Computed values

| Compound | Case | Functional | Remark | Ground-state q_Bader(F) [e] | Bader charge on core-ionised F, counting the hole's positive charge [e] | Change in adsorbate Bader electron population from the ground state to the core-hole state (overestimates electron transfer) |
|---|---|---|---|---|---|---|
| clean m-HfO2(-111) | F atom (bonded to Hf of the surface) of reacted SiMe3F (split into C3H9Si (on O) and F (on Hf)), surface coverage 0.76 nm⁻² | r2SCAN on r2SCAN+rVV10 geometries | other products may be lower | -0.77 | -0.01 | 0.21 |